DFT results

formula, symmetry, theory, result
HfGeTe, No. 129, DFT-r2SCAN, shear modulus 33 GPa; Young's modulus 78 GPa
ordered Rb0.5Li1.5O, No. 12, DFT-HSE06, calculated smallest direct gap 4.76 eV